DFT results

Task: estimate the r2SCAN result for Ir substituting for Ru at the I2 intrinsic stacking fault on (0001) in Ru (space group P63/mmc).
Answer: Bader charge on Ir at the site closest to the fault plane -0.44 e, d_min(Ir–X) at the site nearest the fault plane, X = any neighboring atom 2.655 Å, Bader charge of Ir far from the fault -0.43 e, nearest-neighbor distance of Ir far from the fault 2.649 Å and relaxation volume far from the fault 0.7 Å^3

Task: estimate the transition-state theory on r2SCAN+rVV10 result for the reaction Ru(PhEt)(Et-chd) → Ru(PhEt)* + Et-chd (Ru(PhEt)(Et-chd) = (1-ethyl-1,4-cyclohexadiene)(ethylbenzene)ruthenium) on amorphous Si3N4 with 4.3 NH2 and 4.3 NH per 100 Å² of surface (1.16 nm² cell, gas at 10 Pa) (remark: this method missed its lab check on sticking probabilities; a lower path may exist; an approximate top, which may be no true saddle; crowded by its periodic images; its edge-sharing tetrahedra may be unusually reactive; one patch of a glass that a learned potential made; the slab has a lower form).
Answer: Arrhenius parameter Ea for the rate constant from the adsorbed state at 250 °C 2.09 eV, log10 of the prefactor of the reaction from the adsorbed state in s⁻¹ at 250 °C 15.1 and log10 of the first-order rate constant for reaction of the adsorbed species, in s⁻¹, at 250 °C -5.1